## amorphous-SiO₂/mostly crystalline HfO₂ interface with an oxide layer of Eu and Rb in a 50:50 ratio
r²SCAN results
remark: a learned potential made the glass
threshold voltage shift: -1.350 V
additional thickness: 2.817 angstrom
(E − E_crystalline oxide) per cation: -1.070 eV

## amorphous-SiO₂/mostly crystalline HfO₂ interface with an oxide layer of Be and Y in a 50:50 ratio
r²SCAN results
remark: a learned potential made the glass
threshold voltage shift: -0.148 V
additional thickness: 1.806 angstrom
(E − E_crystalline oxide) per cation: 0.121 eV

## amorphous-SiO₂/mostly crystalline HfO₂ interface with an oxide layer of U and Zr in a 50:50 ratio
r²SCAN results
remark: a learned potential made the glass
threshold voltage shift: -0.184 V
additional thickness: 3.371 angstrom
(E − E_crystalline oxide) per cation: 0.351 eV

## amorphous-SiO₂/mostly crystalline HfO₂ interface with an oxide layer of C and Lu in a 75:25 ratio
r²SCAN results
remark: a learned potential made the glass
threshold voltage shift: -0.466 V
additional thickness: 3.512 angstrom
(E − E_crystalline oxide) per cation: -0.017 eV

## amorphous SiO₂/largely crystalline HfO₂ with a layer of Bi oxide
r²SCAN results
remark: a learned potential made the glass
threshold voltage shift: -0.673 V
additional thickness: 3.149 angstrom
(E − E_crystalline oxide) per cation: -0.387 eV

## amorphous-SiO₂/mostly crystalline HfO₂ interface with an oxide layer of Li and V in a 75:25 ratio
r²SCAN results
remark: a learned potential made the glass
threshold voltage shift: -0.813 V
additional thickness: 1.607 angstrom
(E − E_crystalline oxide) per cation: -0.614 eV

## amorphous SiO₂/largely crystalline HfO₂ with a layer of Hg oxide at 3.6×10¹⁴ cations/cm²
r²SCAN results
remark: a learned potential made the glass; this method failed its lab check
threshold voltage shift: -0.625 V
additional thickness: 1.334 angstrom
(E − E_crystalline oxide) per cation: -0.115 eV

## amorphous SiO2/largely crystalline HfO2 with an oxide layer of 50% Sn and 50% Te
r²SCAN results
remark: a learned potential made the glass
threshold voltage shift: -0.390 V
additional thickness: 3.210 angstrom
(E − E_crystalline oxide) per cation: 0.227 eV